Compound  Case  Method  Remark  net Mo growth per cycle at 100 °C [atoms/nm²]  net Mo growth per cycle at 200 °C [atoms/nm²]  net Mo growth per cycle at 300 °C [atoms/nm²]  net Mo growth per cycle at 400 °C [atoms/nm²]
thermal ALD of Mo on an Mo(110) substrate with sequential MoCp2Cl2 and Si2H6 exposures, MoCp2Cl2 first  doses: 10 Pa for 2 s then 100 Pa for 10 s, with 5 s purges  a mean-field microkinetic model on r2SCAN+rVV10//rev-vdW-DF2 (worse than guessing on published processes)  this model missed its lab check; the precursor already loosens a ligand as it lands; the model has no sink for the precursor's carbon, so any that stays limits growth; no growth of Mo, with solid SiC favoured; that may be false, as this functional puts deposition too far uphill  0.00  0.00  0.00  0.00